Calculated properties

one-shot HSE06 on r²SCAN+rVV10 orbitals and geometries predicts that Pmn21-HfO<sub>2</sub> (polar orthorhombic) as a freestanding (011) slab 5 cation layers thick (planes indexed using lattice constants 3.4, 5.1, 3.8 Å, surface oxygen replaced by NH, 2 on each face of the 43 Å² cell) (remark: not checked against measurements) has an energy of the crystal that it was cut from relative to the bulk monoclinic (P21/c) phase of 136.2 meV per cation.